DFT results

## FeZn6 [Fm-3m], Co dopant on a Fe site, 1 out of 4
r2SCAN meta-GGA results
electronic DOS in a window of about ±0.4 eV centered on the Fermi energy: 0.252 states/eV per atom
near-EF spin polarization: 19.02 %
net magnetic moment of the simulation cell (spin only): 6.231 μ_B
max. atomic spin moment ms: 2.268 μ_B

## CrFe2AlB4 [Pmmm], Ge dopant on an Al site, 1 out of 4
DFT (PBEsol) results
electronic DOS in a window of about ±0.4 eV centered on the Fermi energy: 0.516 states/eV per atom
near-EF spin polarization: -11.90 %
net magnetic moment of the simulation cell (spin only): 9.671 μ_B
max. atomic spin moment ms: 1.111 μ_B

## HfZrGe2As2 [P4mm], Sb dopant on an As site (5-fold site), 1 out of 8
r2SCAN+rVV10+SOC results
electronic DOS in a window of about ±0.4 eV centered on the Fermi energy: 0.312 states/eV per atom

## YWC2 [Pnma]
r2SCAN meta-GGA results
electronic DOS in a window of about ±0.4 eV centered on the Fermi energy: 0.308 states/eV per atom

## Mo2VSe6 [Cm], neutral vanadium self-interstitial, 27-atom simulation cell
r2SCAN meta-GGA results
electronic DOS in a window of about ±0.4 eV centered on the Fermi energy: 0.144 states/eV per atom
near-EF spin polarization: 39.80 %
net magnetic moment of the simulation cell (spin only): 2.042 μ_B
max. atomic spin moment ms: 2.196 μ_B

## Ti6TaSiC4 [P-6m2], Sc dopant on a Ta site, 1 out of 4
HSE06 hybrid DFT results
electronic DOS in a window of about ±0.4 eV centered on the Fermi energy: 0.336 states/eV per atom

## In3SnBi [C2/m], Cd dopant on an In site (next to 3 Bi, 6 In and 3 Sn), 1 out of 18
DFT (PBEsol) results
remark: doubtful
electronic DOS in a window of about ±0.4 eV centered on the Fermi energy: 0.457 states/eV per atom

## CoGa2Al6 [P31m], neutral missing Ga atom, 54-atom simulation cell
DFT (PBEsol) results
electronic DOS in a window of about ±0.4 eV centered on the Fermi energy: 0.353 states/eV per atom

## BaCrNiAs2 [I-4m2]
rVV10 results
electronic DOS in a window of about ±0.4 eV centered on the Fermi energy: 0.590 states/eV per atom
near-EF spin polarization: 24.15 %
max. atomic spin moment ms: 2.120 μ_B

## Sc3Cu6Ga5 [C2/m]
DFT (PBEsol) results
electronic DOS in a window of about ±0.4 eV centered on the Fermi energy: 0.500 states/eV per atom

## BaOsBiO6 [P312], neutral F interstitial, 27-atom cell
DFT (PBEsol) results
electronic DOS in a window of about ±0.4 eV centered on the Fermi energy: 0.414 states/eV per atom
near-EF spin polarization: 21.50 %
net magnetic moment of the simulation cell (spin only): 1.796 μ_B
max. atomic spin moment ms: 0.296 μ_B

## NbW3CN3 [P-6m2]
DFT (PBEsol) results
electronic DOS in a window of about ±0.4 eV centered on the Fermi energy: 0.346 states/eV per atom

## PtNiAl3 [P3m1], neutral missing Al atom (site 1 of 9), 45-atom simulation cell
SCAN+rVV10 results
electronic DOS in a window of about ±0.4 eV centered on the Fermi energy: 0.269 states/eV per atom

## PdPt2F9 [P321]
r2SCAN-L results
electronic DOS in a window of about ±0.4 eV centered on the Fermi energy: 0.430 states/eV per atom

## β-Ti3Au [Pm-3n], Co dopant on an Au site, 12.5% Co-doped
vdW-DF-cx results
electronic DOS in a window of about ±0.4 eV centered on the Fermi energy: 1.186 states/eV per atom

## Ta4B3Sn [P6_3/mmc], neutral Sn antisite on the Ta site (6-fold site), 48-atom simulation cell
HSE06 hybrid DFT results
electronic DOS in a window of about ±0.4 eV centered on the Fermi energy: 0.217 states/eV per atom

## Fe2Pt2PdNi3 [P4mm], neutral Ni antisite on the Pt site, 32-atom simulation cell
r2SCAN meta-GGA results
electronic DOS in a window of about ±0.4 eV centered on the Fermi energy: 0.668 states/eV per atom
near-EF spin polarization: -54.38 %
net magnetic moment of the simulation cell (spin only): 40.35 μ_B
max. atomic spin moment ms: 3.458 μ_B

## W2TiMoSi4 [Pmm2]
HSE06 hybrid DFT results
electronic DOS in a window of about ±0.4 eV centered on the Fermi energy: 0.352 states/eV per atom

## Pd5AuInSb [Amm2]
DFT (PBEsol) results
electronic DOS in a window of about ±0.4 eV centered on the Fermi energy: 0.426 states/eV per atom
max. Γ phonon freq. (computed cell): 194.6 cm⁻¹
enthalpy of mixing ΔH_mix from the P-6m2 end members Pd6InSb and Au6InSb: -15.95 meV/atom

## Mn2B [I4/mcm], Ag dopant on a Mn site, 1 out of 16
DFT (PBEsol) results
remark: doubtful
electronic DOS in a window of about ±0.4 eV centered on the Fermi energy: 0.910 states/eV per atom
near-EF spin polarization: 11.46 %
net magnetic moment of the simulation cell (spin only): 5.235 μ_B
max. atomic spin moment ms: 1.435 μ_B

## Ta3ZnC2 [P6_3/mmc]
r2SCAN+SOC results
electronic DOS in a window of about ±0.4 eV centered on the Fermi energy: 0.370 states/eV per atom

## La5InTe4 [I4/m], S dopant on a Te site, 1 out of 16
r2SCAN meta-GGA results
electronic DOS in a window of about ±0.4 eV centered on the Fermi energy: 0.486 states/eV per atom

## FeCo7 [P-6m2]
HSE06 hybrid DFT results
electronic DOS in a window of about ±0.4 eV centered on the Fermi energy: 0.457 states/eV per atom
near-EF spin polarization: -54.69 %
max. atomic spin moment ms: 3.090 μ_B

## Ta2W9Mo [I4/mmm], neutral missing Ta atom, 24-atom simulation cell
MVS results
electronic DOS in a window of about ±0.4 eV centered on the Fermi energy: 0.481 states/eV per atom

## AgGaSn2 [P4/mmm], Ge dopant on a Sn site, 25% Ge-doped
HISS results
electronic DOS in a window of about ±0.4 eV centered on the Fermi energy: 0.302 states/eV per atom

## LaFeSi2 [P2_1/m], neutral B interstitial, 32-atom simulation cell
HSE06 hybrid DFT results
electronic DOS in a window of about ±0.4 eV centered on the Fermi energy: 0.312 states/eV per atom

## Cs5Hg19 [I4/m]
WC results
electronic DOS in a window of about ±0.4 eV centered on the Fermi energy: 0.425 states/eV per atom

## Ag3In5Sn [Cm], neutral missing Ag atom (next to 2 Ag, 6 In and 2 Sn), 27-atom simulation cell
r2SCAN+SOC results
electronic DOS in a window of about ±0.4 eV centered on the Fermi energy: 0.390 states/eV per atom

## Heusler NbCo2Al [Fm-3m], Cd dopant on a Co site, 6.25% Cd-doped
DFT (PBEsol) results
electronic DOS in a window of about ±0.4 eV centered on the Fermi energy: 0.562 states/eV per atom
near-EF spin polarization: -3.84 %
net magnetic moment of the simulation cell (spin only): 14.68 μ_B
max. atomic spin moment ms: 1.060 μ_B

## ScCuSnSe2Te [Cmcm]
BEEF-vdW results
electronic DOS in a window of about ±0.4 eV centered on the Fermi energy: 0.105 states/eV per atom

## MnAl [Pm-3m], Cu dopant on a Mn site, 1 out of 16
r2SCAN+rVV10 results
electronic DOS in a window of about ±0.4 eV centered on the Fermi energy: 0.490 states/eV per atom
near-EF spin polarization: -37.92 %
net magnetic moment of the simulation cell (spin only): 48.27 μ_B
max. atomic spin moment ms: 3.400 μ_B

## TaGe2 [P6_222]
HSE03 results
electronic DOS in a window of about ±0.4 eV centered on the Fermi energy: 0.282 states/eV per atom